{"formula": "As2O5", "sg": "P2_12_12_1, #19", "case": "F atom occupying an O lattice site, crystallographic site 4a located at 0.1, 0.32, 0.54", "xc": "DD-RSH-CAM", "remark": "further charges may be stable", "charge-state transition level (1+/1-) referenced to the VBM [eV]": 5.21, "charge-state transition level (1+/1-) under the CBM [eV]": 0.70}
{"formula": "WSeS", "sg": "P-6m2, #187", "case": "N atom occupying a S lattice site, growth conditions giving the lowest defect formation energy", "xc": "r2SCAN+rVV10 with HSE06 band edges", "remark": "further charges may be stable", "charge-state -1 formation energy (EF at the VB maximum) [eV]": 1.74}